Calculated properties

| Formula | Space group | Case | Method | Result |
|---|---|---|---|---|
| ZrSnSe4 | - | two-dimensional (2D) nanosheet, ε_yy = +2%, other strain components zero, y in-plane and ⊥ shortest lattice vector | PET-OMat-S (machine-learned potential) | E_strained − E_unstrained 2.492 meV atom⁻¹; uniaxial stress as force per unit width (positive for tension) 0.919 N/m |
| bracewellite (HCrO2) | - | - | r2SCAN+rVV10 | largest local spin magnetic moment μ_spin 2.911 μ_B |
| orthorhombic TiTaW2Co12 | Amm2 | +1.5% (001) biaxial strain | PBE | density of electronic states g(E) within roughly 0.4 eV on either side of the Fermi level 0.963 states/eV per atom |
| trigonal In5GaTe2Se4 | P3m1 | - | PET-OMAD-S+D3(BJ) (machine-learned potential) | formation energy per atom -0.34 eV atom⁻¹ |